First-principles data

Ta₃SiC₂ in P6₃/mmc, (101̄0)-oriented surface, outermost layer 0.5 Si (out of TaSi), subsurface Ta (out of TaC), C (out of TaC), TaSi₀.₅ (out of TaSi) and TaC / r2SCAN / surface energy: 1.7 J/m2
DyCu₂Ge₂ in I4/mmm, (101)-oriented surface, outermost layer a half-occupied layer of Dy, subsurface Cu / r2SCAN / surface energy: 1.4 J/m2
CaMg₃SiN₄ in I4₁/a, (110)-oriented surface, outermost layer Ca, subsurface Ca and N / r2SCAN / surface energy: 1.6 J/m2
AgVTeO₅ in P2₁/c, (010)-oriented surface, outermost layer Ag (out of AgO), subsurface O (out of AgO), O, V, O, Te, O and O / r2SCAN / surface energy: 0.4 J/m2
FeNiP in P6̄2m, (101̄0)-oriented surface, outermost layer Fe, subsurface P / r2SCAN / surface energy: 1.6 J/m2
beta-BiNbO₄, (010)-oriented surface, outermost layer 2 O, subsurface Bi / r2SCAN / surface energy: 0.7 J/m2
Mg₄MnO₅ in C2/m, (201)-oriented surface, outermost layer a half-occupied layer of O, subsurface Mg and O / r2SCAN+U / surface energy: 1.4 J/m2
BaSr₂SnO in P4/mmm, (110)-oriented surface, outermost layer a half-occupied layer of Sr, subsurface BaSnO / r2SCAN+rVV10 / surface energy: 0.7 J/m2
hexacelsian (BaAl₂Si₂O₈) in P3̄, (101̄0)-oriented surface, outermost layer a half-occupied layer of BaO₂, subsurface AlSiO / r2SCAN / surface energy: 1.5 J/m2
V3Te4 in C2/m, (001) surface, ending in Te over VTe / r2SCAN / surface energy: 0.2 J/m2
ScInF₆ in R3̄, (101̄4)-oriented surface, outermost layer 2 F, subsurface ScInF₂ / r2SCAN / surface energy: 0.9 J/m2
BaAg₄Te₃ in P4/mmm, (100)-oriented surface, outermost layer a half-occupied layer of Ag₂Te₂, subsurface BaAg₂Te / r2SCAN+rVV10 / surface energy: 0.4 J/m2
BaCuSi in P213, (100) surface, ending in Cu over Ba / r2SCAN / surface energy: 0.8 J/m2
Ca2SeS in R-3m, (21-34) surface, ending in Ca2SeS over Ca2SeS / r2SCAN / surface energy: 0.8 J/m2
tetragonal CaWO₄, (001)-oriented surface, outermost layer 2 O, subsurface CaW / r2SCAN / surface energy: 0.6 J/m2
Pd₅CdP in P4/mmm, (101)-oriented surface, outermost layer a half-occupied layer of Pd, subsurface Pd and Pd / r2SCAN / surface energy: 1.4 J/m2